crystal  symmetry  system  method  remark  formation energy E<sub>f</sub> [eV]
Ni<sub>2</sub>AgTe<sub>3</sub>  No. 164  neutral Ag-on-Ni antisite defect (AgNi) (next to 6 Te), 36-atom cell, from the pure elements  DFT (r2SCAN)  -  0.50
TiZn<sub>6</sub>  No. 166  neutral Zn-site vacancy (VZn) (next to 1 Ti and 10 Zn), 28-atom cell, Zn-rich  DFT (PBEsol)  -  1.09
Rh3Sn  P63/mmc  neutral Rh-on-Sn antisite, 24-atom cell, Sn-rich  SOGGA  doubtful: it includes the strain energy of another functional's geometry  2.26
NbRuNiAl  No. 119  neutral Al-site vacancy (VAl), 32-atom cell, from the pure elements  DFT (PBEsol)  -  2.77
VPdS2  P-6m2  neutral S vacancy, 36-atom cell, from the pure elements  r2SCAN+rVV10  -  3.41
La<sub>2</sub>YLuO<sub>6</sub>  No. 14  neutral Y-on-Lu antisite defect (YLu), 40-atom cell, from the pure elements  SevenNet-l3i5 (machine-learned potential)  -  0.54
La2Rh4ZnGa3  P-4m2  neutral Ga vacancy (4-fold site), 30-atom cell, from the pure elements  rev-vdW-DF2  doubtful: it includes the strain energy of another functional's geometry  1.92
SnGe<sub>11</sub>  No. 6  neutral Ge-site vacancy (VGe) (site 5 of 11), 24-atom cell, Sn-rich  DFT (PBEsol)  -  2.40
NbPtCu  P-6m2  neutral Cu vacancy, 36-atom cell, from the pure elements  optPBE-vdW  doubtful: it includes the strain energy of another functional's geometry  0.97
Ti<sub>5</sub>Te<sub>8</sub>  No. 12  neutral Ti self-interstitial (Ti<sub>i</sub>), 26-atom cell, Te-rich  PET-MAD-S 1.6 (machine-learned potential)  -  1.66
Ti<sub>2</sub>Ru<sub>3</sub>Ni<sub>2</sub>Al<sub>3</sub>  No. 99  neutral Ti-site vacancy (VTi) (next to 1 Al, 8 Ru and 5 Ti), 40-atom cell, from the pure elements  optB88-vdW  doubtful: it includes the strain energy of another functional's geometry  3.67
CoC<sub>4</sub>N<sub>2</sub>H<sub>4</sub>Cl<sub>2</sub>  -  neutral C-site vacancy (VC) in a sheet, 26-atom cell, from the pure elements  r2SCAN+rVV10  doubtful: the reference from which the result counts may be unsound  2.24
Ge<sub>4</sub>Si<sub>5</sub>C<sub>3</sub>  No. 156  neutral Ge-on-C antisite defect (GeC) (site 2 of 3), 36-atom cell, from the pure elements  DFT (PBEsol)  -  -0.74
La<sub>3</sub>AlO  No. 221  neutral interstitial H (H<sub>i</sub>), 40-atom cell, from the pure elements  DFT (LDA)  doubtful: it includes the strain energy of another functional's geometry  -0.47
BaP<sub>2</sub>O<sub>4</sub>H<sub>4</sub>  No. 68  neutral H-site vacancy (VH), 44-atom cell, from the pure elements  MACE-MPA-0+D3(BJ) (machine-learned potential)  -  1.26
Ba<sub>2</sub>Lu<sub>2</sub>O<sub>5</sub>  No. 46  neutral interstitial Li (Li<sub>i</sub>), 36-atom cell, from the pure elements  DFT (r2SCAN)  doubtful  0.95
Pd<sub>5</sub>CuAl<sub>6</sub>  No. 10  neutral Pd-on-Al antisite defect (PdAl) (8-fold site), 24-atom cell, from the pure elements  MACE-MPA-0 (machine-learned potential)  -  0.10
GaAl<sub>6</sub>N<sub>3</sub>P<sub>4</sub>  No. 160  neutral Al-site vacancy (VAl) (site 1 of 6), 42-atom cell, from the pure elements  DFT (LDA)  doubtful: it includes the strain energy of another functional's geometry  4.17
TiPbO<sub>4</sub>  No. 109  neutral Ti-site vacancy (VTi), 24-atom cell, from the pure elements  SevenNet-l3i5 (machine-learned potential)  doubtful: the cell's symmetry or starting geometry may have kept it from a lower structure  14.58
SrRh<sub>6</sub>SbAs<sub>3</sub>  No. 187  neutral As-on-Rh antisite defect (AsRh) (4-fold site), 33-atom cell, from the pure elements  MACE-MPA-0 (machine-learned potential)  -  2.17
InGa2P3  P2  neutral Ga-on-P antisite (next to 2 Ga and 2 In), 24-atom cell, from the pure elements  DFT (r2SCAN)  doubtful  2.26
GaAlAsSb  No. 156  neutral Al-on-As antisite defect (AlAs), 36-atom cell, from the pure elements  DFT (PBEsol)  -  2.19
In2Ga2PSb3  R-3m  neutral In interstitial, 32-atom cell, from the pure elements  DFT (r2SCAN)  doubtful  0.59
Ni<sub>4</sub>AgIn  No. 216  neutral Ag-on-In antisite defect (AgIn), 24-atom cell, from the pure elements  hybrid DFT (HSE06)  doubtful: it includes the strain energy of another functional's geometry  -0.79
FeIr<sub>5</sub>  No. 65  neutral Fe-site vacancy (VFe), 48-atom cell, Ir-rich  DFT (r2SCAN)  -  2.08
LaRhGa6  P4/mmm  neutral Ga vacancy (5-fold site), 32-atom cell, from the pure elements  r2SCAN+SOC  doubtful: it includes the strain energy of another functional's geometry  1.14
NbSe<sub>2</sub>ICl  No. 2  neutral Se-site vacancy (VSe) (site 2 of 2), 30-atom cell, from the pure elements  vdW-DF3-opt2  doubtful: it includes the strain energy of another functional's geometry  0.58
TiGeO<sub>4</sub>  No. 18  neutral Ti-on-Ge antisite defect (TiGe), 24-atom cell, from the pure elements  DFT (r2SCAN)  -  -4.74
BaSr<sub>3</sub>S<sub>4</sub>  No. 123  neutral Sr-site vacancy (VSr) (site 1 of 2), 32-atom cell, from the pure elements  optPBE-vdW  doubtful: it includes the strain energy of another functional's geometry  7.51
Li2MgZnN2  R3m  neutral Zn-on-N antisite (next to 4 Li, 3 Mg and 1 Zn), 24-atom cell, from the pure elements  DFT (PBEsol)  doubtful  6.69
RbIrPoO<sub>6</sub>  No. 149  neutral Po self-interstitial (Po<sub>i</sub>), 27-atom cell, from the pure elements  DFT (r2SCAN)  doubtful  1.67
Cs<sub>3</sub>CdH<sub>5</sub>  No. 140  neutral Cd-site vacancy (VCd), 36-atom cell, from the pure elements  DFT (PBEsol)  -  1.24